First-principles data

gamma-Si₃N₄, neutral missing Si atom (V_Si) (4-fold site), 28 atoms per supercell by PBE+D3(BJ) => computed widest gap near the Fermi level 2.097 eV, computed gap between filled and empty levels 0.650 eV [experiment: undoped Si3N4 (c (cubic), Fd-3m): band gap = 4.8 eV]
Ga₅PAs₄ (#8), substitutional Ge impurity at the As site (Ge_As) (site 1 of 4), site fraction 1/20 by r2SCAN meta-GGA => lattice constant a 13.17 Å, lattice constant b 3.977 Å, lattice constant c 9.729 Å, mean distance from the doped site to its 4 nearest neighbours 2.407 Å, change in volume per atom 0.047 %
HfZr2S2Se2Te2 (C2), Sb substituting for Zr (site 1 of 2), 1 in 6 by r²SCAN+D3(BJ) => density of states within about 0.4 eV of the Fermi level 0.197 states/eV per atom
Li₃Al₂GaO₆ (#12) by r²SCAN+D3(BJ)-ATM => longitudinal speed of sound in a polycrystal 8.568 km/s, transverse speed of sound in a polycrystal 5.146 km/s, elastic Debye temperature 840.7 K
CaCdSi₂O₆ (#15), neutral missing Cd atom (V_Cd), 40 atoms per supercell by r2SCAN meta-GGA => mean outward shift of the defect site's first shell of neighbours 0.087 Å, largest shift of a host atom 0.349 Å
WMo₃Se₈ (#25) by GFN1-xTB (tight binding) => volume 19.7 Å³/atom
Hf2ZrSnO8 (I-42m) by DFT (PBE) => static dielectric constant 117.2
Al₂InGaP₃As (#8), substitutional Cd impurity at the Al site (Cd_Al) (next to 2 As and 2 P), site fraction 1/12 by SevenNet-0 (machine-learned potential) => substitution energy 1.43 eV
GeSi₉C₄ (#8), neutral interstitial Si (Siᵢ), 42 atoms per supercell by DFT (PBEsol) => density of states within about 0.4 eV of the Fermi level 0.146 states/eV per atom
AlNbN₂ (#166) by DFT-LDA => density of states within about 0.2 eV of the Fermi level 0.224 states/eV per atom
Pd₂Pt₄Ge₃ (#38) by DFT-LDA => formation energy -0.44 eV/atom
Pb4SnSe5 (I4/mmm), (100) surface, 8.6 Å film by DFT (PBE) (remark: doubtful: it includes the strain energy of another functional's geometry) => surface energy 0.25 J/m2
BaNiS2 (P4/nmm), (100) surface, 6.6 Å film by DFT (PBE) => density of states within about 0.2 eV of the Fermi level 0.767 states/eV per atom
YSc₃Al₂N₆ (#25) by DFT (PBEsol) => density 4.596 g/cm³, mean distance to the nearest neighbour 2.138 Å, lattice constant a 3.100 Å, lattice constant b 4.529 Å, lattice constant c 9.310 Å, mean distance from Al to its 6 nearest neighbours 2.161 Å
PbSn₂O₃ (#11) by rev-vdW-DF2 => volume 18.8 Å³/atom
WAlBi (#107), (100) face, d_slab = 3.5 Å by DFT (PBE) => density of states within about 0.2 eV of the Fermi level 1.258 states/eV per atom